DFT results

MS-PBEl predicts that Li2BaBiP (I4mm) has a DOS within ~0.2 eV of EF of 0.101 states/eV per atom.